Calculated properties

crystal & case & method & ⁶⁹Ga quadrupole coupling constant [MHz] & net spin within the atom's Voronoi cell [electrons] \\
\hline
α-gallium nitride & point defect Pd$_{Ga}$, charge +1, spin 1, about C3v symmetry, nucleus: Ga with 4 N at 1.93 to 1.98 Å, 3.18 Å from the atom with the most spin, mean of 3 alike & r2SCAN on HSE06 geometries & 13.4 & -0.002 \\